DFT results

Within harmonic transition-state theory on optB88-vdW//rev-vdW-DF2, the reaction Ru(tmm)* → Ru(CH2C(CH)CH2)* + H* on Ru(10-11) (tmm: trimethylenemethane) (remark: the same calculation in rev-vdW-DF2 missed its lab check on barriers) is found to have a log₁₀ of the forward rate constant kf (s⁻¹) at 200 °C of 9.2, a log₁₀ of the forward rate constant kf (s⁻¹) at 300 °C of 9.9, a log₁₀ of the forward rate constant kf (s⁻¹) at 400 °C of 10.4 and a log10 of the backward rate constant in site⁻¹ s⁻¹ at 300 °C and unit coverages of 7.4.

the surface reaction HCl_ad → Cl_ad + H_ad on Mo(110) in the presence of 8.0 preadsorbed N per nm² (1.12 nm² surface supercell) was studied in harmonic transition-state theory on r2SCAN+rVV10//rev-vdW-DF2 (remark: the same calculation in rev-vdW-DF2 missed its lab check on clean surfaces' barriers; an adsorbed state may be short-lived), where its log₁₀ of the forward rate constant kf (s⁻¹) at 200 °C equals 7.0, its log₁₀ of the forward rate constant kf (s⁻¹) at 300 °C equals 7.9 and its log₁₀ of the forward rate constant kf (s⁻¹) at 400 °C equals 8.5.